DFT results

CoFe<sub>5</sub>Te<sub>6</sub> in R-3
functional: DFT-PBEsol
remark: doubtful
formation energy: -0.01 eV per atom

AuIn<sub>4</sub>PtSc<sub>6</sub> in I4/mmm
functional: hybrid DFT (HSE06)
formation energy: -0.72 eV per atom

C<sub>2</sub>CaNi<sub>2</sub>Sr in Fmmm
functional: DFT (r2SCAN)
formation energy: -0.01 eV per atom

BaCu2P2 in I4/mmm
functional: DFT-PBEsol
formation energy: -0.59 eV per atom

MoS<sub>4</sub>Sn in Cm
functional: optPBE-vdW
formation energy: -0.46 eV per atom

CdFO<sub>2</sub>Sb in P2<sub>1</sub>/m
functional: r2SCAN+D3(BJ)
formation energy: -1.73 eV per atom

Ti5Ir in P4/mmm
functional: rSCAN
remark: doubtful: it includes the strain energy of another functional's geometry
formation energy: -0.33 eV per atom

Ca<sub>3</sub>O<sub>6</sub>Sc<sub>2</sub> in I4/mmm
functional: DFT (r2SCAN)
formation energy: -3.35 eV per atom

KSnSb in P3m1
functional: DFT-PBEsol
formation energy: -0.32 eV per atom

BrOSc in Imma
functional: MACE-MPA-0+D3(BJ) (machine-learned potential)
formation energy: -2.91 eV per atom

Cu<sub>6</sub>S<sub>2</sub>Se in I4/mmm
functional: hybrid DFT (HSE06)
formation energy: -0.23 eV per atom

Pb3SrTa2O9 in P63/m
functional: DFT (LDA)
remark: doubtful: it includes the strain energy of another functional's geometry
formation energy: -2.46 eV per atom

SeTe<sub>3</sub>Zn<sub>4</sub> in R3m
functional: DFT (LDA)
remark: doubtful: it includes the strain energy of another functional's geometry
formation energy: -0.43 eV per atom

C<sub>2</sub>Ge<sub>3</sub>Ta<sub>2</sub>Zr<sub>3</sub> in Fmmm
functional: r2SCAN+SOC
formation energy: 0.38 eV per atom

CaTe<sub>5</sub>Zn<sub>4</sub> in I-4m2
functional: DFT (r2SCAN)
formation energy: -0.74 eV per atom

In<sub>2</sub>LiNaSe<sub>4</sub> in I-4
functional: DFT (LDA)
formation energy: -0.79 eV per atom

AgGa3As2Se2 in P-4m2
functional: DFT-PBEsol
formation energy: -0.35 eV per atom

C<sub>2</sub>Hf<sub>4</sub>SeSn in P-6m2
functional: DFT-PBEsol
formation energy: -1.05 eV per atom

Cs2Rb2NaAg3S4 in Fmm2
functional: DFT (r2SCAN)
formation energy: -0.89 eV per atom

Se<sub>2</sub>Sn in Fd-3m
functional: hybrid DFT (HSE06)
formation energy: -0.38 eV per atom
experiment: Se2Sn (P-3m1): formation enthalpy -124.7 kJ/mol (298 K)

O<sub>6</sub>PbSc<sub>2</sub>Sn in R3
functional: WC
remark: doubtful: it includes the strain energy of another functional's geometry
formation energy: -2.49 eV per atom

F<sub>8</sub>Ge<sub>2</sub>Ti in C2/m
functional: vdW-DF-cx
remark: doubtful: it includes the strain energy of another functional's geometry
formation energy: -2.72 eV per atom

Zn2GeSiAs4 in I-42m, #121
functional: optB88-vdW
remark: doubtful: it includes the strain energy of another functional's geometry
formation energy: -0.13 eV per atom

Mg<sub>2</sub>O<sub>4</sub>Zr in C2/m
functional: MACE-MPA-0 (machine-learned potential)
formation energy: -3.07 eV per atom